DFT results

Al2Sc (space group Fd-3m), N at an interstitial site next to an Al monovacancy
functional: DFT-PBEsol
remark: not checked against measurements
formation energy relative to the most stable N site in the extreme Al-rich limit, where a native defect has zero formation energy: 1.65 eV
formation energy relative to the most stable N site in the extreme Sc-rich limit, where a native defect has zero formation energy: 0.69 eV
ΔEf relative to the most stable N site (midpoint chemical potentials): 1.17 eV